| formula | space group | theory | electron effective mass m* [m_e] |
|---|---|---|---|
| CsVOCl4 | C2 | r²SCAN+rVV10 | 5.80 |
| Li2Y2NpS6 | C2/m | r2SCAN | 4.60 |
| PmCrWO6 | P-31c | r²SCAN+U | 3.40 |
| Cs2K2OBr2 | I4/mmm | r²SCAN+rVV10 | 0.41 |
| Li4Ho3TmS8 | R-3m | r2SCAN | 0.51 |
| Cs3Na2NpCl9 | P-3m1 | r²SCAN+rVV10 | 11.00 |
| RbNpI2Br6 | P-1 | r²SCAN+rVV10 | 9.20 |
| C36H34CoN2O6 | P-1 | r²SCAN+rVV10 | 2.70 |
| Rb3YNp2S6 | C2/m | r²SCAN+rVV10 | 0.42 |
| SrGeTeO6 | P-31c | r2SCAN | 0.49 |
| K2PoTeO6 | Fm-3m | r2SCAN | 0.27 |
| Ca2CuO2Cl | R-3m | r2SCAN | 1.30 |
| CuAu2F12 | C2/c | r2SCAN | 4.90 |
| Sr2HoRuO6 | P2_1/c | r2SCAN | 0.99 |
| C30H36N2O2 | P-1 | r²SCAN+rVV10 | 3.80 |
| CsRb2TaPo4 | I-42m | r²SCAN+rVV10 | 0.88 |
| O1-CoO2 | P-3m1 | r²SCAN+U+rVV10 | 4.20 |
| Cs6RaBr8 | R-3 | r²SCAN+rVV10 | 0.40 |
| triplite Mn2(PO4)F | - | r²SCAN+U | 0.49 |
| AcRhTcO6 | P312 | r2SCAN | 2.30 |
| BaBi2F8 | C2/m | r2SCAN | 1.20 |
| CaCeFeN3 | P2_1/m | r2SCAN | 8.40 |
| SrSb2Se4 | Cmcm | r²SCAN+rVV10 | 0.18 |
| K3Y2PuSe6 | C2/m | r²SCAN+rVV10 | 15.00 |
| MgZrO3 | R3c | r2SCAN | 2.10 |
| CsKIn2I8 | R-3 | r²SCAN+rVV10 | 0.68 |
| C12H12B2N4 | P2_1/c | r²SCAN+rVV10 | 5.60 |
| Li2AlVO4 | P-1 | r²SCAN+U | 16.00 |
| Mn2Br3F | C2/m | r²SCAN+U+rVV10 | 2.20 |
| C10H12N4O5 | P-1 | r²SCAN+rVV10 | 6.90 |
| C7H7BrN2S | P-1 | r²SCAN+rVV10 | 3.80 |
| K2BeSnS4 | I-4 | r²SCAN+rVV10 | 0.63 |